Calculated properties

When a neutral N vacancy (site 3 of 7) in rhombohedral Sc3In3AlN7 (R3m) (42-atom cell) is calculated with GGA-PBEsol (remark: doubtful), the calculated maximum bandgap in the neighbourhood of the Fermi energy is 0.508 eV.
We ran HSE on trigonal Sr3HfGe2O9 (P-3m1) and found that its calculated maximum bandgap in the neighbourhood of the Fermi energy is 4.271 eV and its calculated gap between the highest occupied and lowest unoccupied levels is 4.271 eV.